Computed values

When the hexagonal MoP(11-20) surface (4.8-Å-thick slab) is calculated with PBE (remark: doubtful: it includes the strain energy of another functional's geometry), the surface energy is 2.2 J/m2.
When the TiCu(110) surface (P4/mmm) (9.3-Å-thick slab) is calculated with LDA, the surface energy is 2.1 J/m2.
When the pyrite-type PdF2(001) surface (7.9-Å-thick slab) is calculated with r2SCAN (remark: doubtful: it includes the strain energy of another functional's geometry), the surface energy is -0.3 J/m2.
We ran LDA on the PtNiSiGe(100) surface (P2_1) (10.8-Å-thick slab) and found that its surface energy is 2.0 J/m2.
When the CoCuO4(100) surface (Cmmm) (9.1-Å-thick slab) is calculated with PBEsol, the surface energy is 1.0 J/m2.
When the Fe2RhCo(001) surface (Cmcm) (8.3-Å-thick slab) is calculated with MACE-MPA-0 (machine-learned potential), the surface energy is 2.1 J/m2.
We ran PET-OMat-S (machine-learned potential) on the (100) surface of Ruddlesden–Popper Cs2CdCl4 (I4/mmm) (10.8 Å film) and found that its surface energy is 0.1 J/m2.
We ran PBEsol on the (100) surface of InGa2Al2P5 (Imm2) (5.9 Å film) and found that its surface energy is 0.9 J/m2.
We ran PBE on the HfTiO4(001) surface (C2/m) (13.1-Å-thick slab) and found that its surface energy is 0.5 J/m2.
We ran revPBE on the (001) surface of TiNiSi (P4/nmm) (18.6 Å film) (remark: doubtful: it includes the strain energy of another functional's geometry) and found that its surface energy is 1.7 J/m2.
We ran PET-MAD-S 1.6 (machine-learned potential) on the LaRhO3(001) surface (Pnma) (10.9-Å-thick slab) and found that its surface energy is 1.5 J/m2.
When the VW2Si6(010) surface (C2/m) (6.7-Å-thick slab) is calculated with r2SCAN+SOC (remark: doubtful: it includes the strain energy of another functional's geometry), the surface energy is 2.4 J/m2.
When the Pd3CuSn4(10-10) surface (P-3m1) (3.6-Å-thick slab) is calculated with PBE, the surface energy is 0.8 J/m2.
When the (110) surface of Nb (Im-3m) (14.0 Å film) is calculated with LDA (remark: doubtful: it includes the strain energy of another functional's geometry), the surface energy is 2.4 J/m2. Experiment gives Nb (Im-3m) a mean surface energy of 2.1 J/m² (high temperature, near melting point).
When the (010) surface of Cd3HgS2Se2 (Cm) (10.8 Å film) is calculated with PET-OMAD-S+D3(BJ) (machine-learned potential), the surface energy is 0.5 J/m2.
When the (100) surface of B3Sb2As (Imm2) (5.4 Å film) is calculated with PBEsol, the surface energy is 1.4 J/m2.
We ran PBE on the α-cristobalite SiO2(001) surface (P4_12_12) (5.3-Å-thick slab) and found that its surface energy is 1.9 J/m2. Experimentally, SiO2 (phase not stated) has a mean surface energy of 0.307 J/m² (silica).
When the fluorite-type AuIn2(111) surface (7.5-Å-thick slab) is calculated with r2SCAN (remark: doubtful: it includes the strain energy of another functional's geometry), the surface energy is 0.6 J/m2.
When the C11b WSi2(001) surface (15.7-Å-thick slab) is calculated with PBE (remark: doubtful: it includes the strain energy of another functional's geometry), the surface energy is 2.5 J/m2.
When the NbCrAlC(11-20) surface (P-6m2) (4.5-Å-thick slab) is calculated with r2SCAN (remark: doubtful: it includes the strain energy of another functional's geometry), the surface energy is 2.5 J/m2.
We ran MACE-MPA-0 (machine-learned potential) on the (010) surface of SrTaNO2 (Pmc21) (5.7 Å film) and found that its surface energy is 1.0 J/m2.
We ran EAM (force field) on the Co4Pd(010) surface (Immm) (3.5-Å-thick slab) and found that its surface energy is 2.0 J/m2.
When the TiNbCN(110) surface (P4/mmm) (8.7-Å-thick slab) is calculated with PBE (remark: doubtful: it includes the strain energy of another functional's geometry), the surface energy is 1.4 J/m2.
We ran PBE+rVV10L on the Sn3CGe2(11-20) surface (P3m1) (8.3-Å-thick slab) (remark: doubtful: it includes the strain energy of another functional's geometry) and found that its surface energy is 0.6 J/m2.
When the YGaO3(001) surface (C2/m) (6.0-Å-thick slab) is calculated with PBEsol, the surface energy is 1.4 J/m2.
We ran PBE on the Ni2Cu5(11-20) surface (R-3m) (5.1-Å-thick slab) and found that its surface energy is 1.8 J/m2.
When the Cd4HgS5(11-20) surface (R3m) (8.4-Å-thick slab) is calculated with PET-OMat-S+D3(BJ) (machine-learned potential), the surface energy is 0.5 J/m2.
When the KSb(010) surface (P2_1/c) (10.6-Å-thick slab) is calculated with PBE+D3 (remark: doubtful: it includes the strain energy of another functional's geometry), the surface energy is 0.4 J/m2.
When the (100) surface of α-TiO (C2/m) (16.7 Å film) is calculated with WC (remark: doubtful: it includes the strain energy of another functional's geometry), the surface energy is 2.4 J/m2.
We ran PBEsol on the (100) surface of W3Mo2 (C2/m) (13.0 Å film) (remark: doubtful: it includes the strain energy of another functional's geometry) and found that its surface energy is 3.7 J/m2.
We ran LDA on the NbIrSi(001) surface (Pnma) (14.5-Å-thick slab) (remark: doubtful: it includes the strain energy of another functional's geometry) and found that its surface energy is 3.4 J/m2.
When the TaN(11-20) surface (P-6m2) (4.4-Å-thick slab) is calculated with PET-OMAD-S (machine-learned potential), the surface energy is 3.1 J/m2.